crystal  symmetry  system  functional  result
C15 ZrW₂  -  -3.6% biaxial strain in the (001) plane  EAM (force field)  lowest optical-branch frequency at the BZ center (negative for an imaginary mode) 77.97 1/cm
InLiO  P4/mmm  -  DFT (PBE)  atomic volume 13.8 Å^3/atom